Simulation summary

formula & case & method & remark & result \\
\hline
a-InZnO (In:Zn = 1:3) & O atom (bonded to 1 In and 3 Zn; 2.93 Å from the defect) at an O vacancy (charge +2; the missing O was bonded to 1 In and 3 Zn; nearest metals Zn at 2.4 Å, In at 2.4 Å, Zn at 2.5 Å, Zn at 2.7 Å and Zn at 2.9 Å) & HSE06 on r2SCAN geometries & such values missed their lab check; a learned potential made the glass & oxygen-17 quadrupolar coupling C_Q -3.31 MHz \\
amorphous In-Ga-Zn-O (In:Ga:Zn = 1:4:1) & O atom (bonded to 2 In and 2 Ga at 1.89 to 2.47 Å), melt-quench model no. 8, without defects & r2SCAN with semicore states & such values missed their lab check; a learned potential made the glass & oxygen-17 quadrupolar coupling C_Q 3.81 MHz \\
a-InGaO (In:Ga = 1:5) & O atom (bonded to 1 In and 2 Ga; 3.85 Å from the defect) at an O vacancy holding one H (charge -1; as H on metal; the missing O was bonded to 1 In and 2 Ga; nearest metals Ga at 1.6 Å, In at 1.7 Å, Ga at 2.2 Å, Ga at 3.3 Å and In at 3.4 Å) & r2SCAN & such values missed their lab check; a learned potential made the glass; metals trap two of the electrons, and in HSE06 such forms are almost never as stable as charge +1; includes a lasting rearrangement of the glass & oxygen-17 quadrupolar coupling C_Q 5.41 MHz; EFG tensor asymmetry 0.50 \\
a-GaZnO (Ga:Zn = 1:1) & O atom (bonded to 2 Ga and 2 Zn; 3.91 Å from the defect) at interstitial H (charge +1; as a hydroxyl; nearest metals Zn at 2.4 Å, Zn at 2.4 Å, Zn at 2.6 Å, Ga at 2.7 Å and Zn at 2.7 Å) & r2SCAN & such values missed their lab check; a learned potential made the glass; includes a lasting rearrangement of the glass & oxygen-17 quadrupolar coupling C_Q -3.06 MHz; EFG tensor asymmetry 0.23 \\
amorphous In2O3 & O atom (neighbours In at 2.04 Å (which has 4 O), In at 2.10 Å (5 O), In at 2.10 Å (6 O); 2.86 Å from the defect) at an O vacancy holding one H (charge +1; as H on metal; the missing O was bonded to 4 In; nearest metals In at 2.0 Å, In at 2.3 Å, In at 2.4 Å, In at 2.8 Å and In at 4.0 Å) & LAK on r2SCAN geometries & such values missed their lab check; a learned potential made the glass; the sign means little, as η is near 1 & oxygen-17 quadrupolar coupling C_Q -4.34 MHz; EFG tensor asymmetry 0.87 \\
amorphous In-Ga-Zn oxide (In:Ga:Zn = 1:3:6) & O atom (bonded to 1 Ga and 2 Zn; 3.19 Å from the defect) at an O vacancy with one H 2.9 Å away (charge -1; as H on metal; the missing O was bonded to 1 Ga and 3 Zn; the metals nearest to the vacant site are Zn at 1.7 Å, Ga at 1.7 Å, Zn at 1.7 Å, Zn at 2.6 Å and Zn at 2.9 Å) & r2SCAN & such values missed their lab check; a learned potential made the glass; metals trap two of the electrons, and in HSE06 such forms are almost never as stable as charge +1 & oxygen-17 quadrupolar coupling C_Q 4.38 MHz; EFG tensor asymmetry 0.32 \\
amorphous In-Ga-Zn-O (In:Ga:Zn = 3:2:1) & O atom (bonded to 1 In and 2 Ga; 3.52 Å from the defect) at interstitial H (charge -1; as H on metal; nearest metals Zn at 1.7 Å, In at 2.0 Å, Ga at 3.0 Å, In at 3.3 Å and Zn at 3.4 Å) & r2SCAN & such values missed their lab check; a learned potential made the glass; usually not the lowest form at this charge; includes a lasting rearrangement of the glass & oxygen-17 quadrupolar coupling C_Q 4.69 MHz; EFG tensor asymmetry 0.84 \\
amorphous In-Ga oxide (In:Ga = 2:1) & O atom (bonded to 2 In and 1 Ga; to 3 In and 1 Ga without the defect; 3.72 Å from the defect) at interstitial H (charge +1; as a hydroxyl; nearest metals In at 2.6 Å, Ga at 2.6 Å, In at 2.7 Å, In at 2.8 Å and In at 3.5 Å) & LAK on r2SCAN geometries & such values missed their lab check; a learned potential made the glass & oxygen-17 quadrupolar coupling C_Q 3.81 MHz \\